Q: What does r2SCAN+rVV10 give for YAs in P6$_3$/mmc?
A: The net moment is 0.0 μB per atom.

Task: estimate the r2SCAN+U result for Cs$_{16}$Li$_{16}$Co$_7$BO$_{32}$ in P1 (remark: the magnetic order is undecided).
Answer: net moment 0.1 μB per atom

Q: What does DFT-r2SCAN give for Ti$_5$W$_4$Al$_2$B$_4$C$_5$ in P6$_3$/mmc?
A: The net moment is 0.0 μB per atom.

Q: What does r2SCAN+rVV10 give for LiW$_4$Si$_9$P$_{15}$ in P$\bar{3}$m1?
A: The net moment is 0.0 μB per atom.

Q: What does r2SCAN+rVV10 give for BiAs in R3c?
A: The net moment is 0.0 μB per atom.

Q: What does r2SCAN+rVV10 give for Mo$_3$P in I$\bar{4}$2m?
A: The net moment is 0.0 μB per atom.

Q: What does DFT-HSE06 give for LiCu2PS4 in I-42m?
A: The net moment is 0.0 μB per atom.

Task: estimate the DFT-r2SCAN result for MnU$_4$N$_8$ in I4/mmm.
Answer: net moment 0.2 μB per atom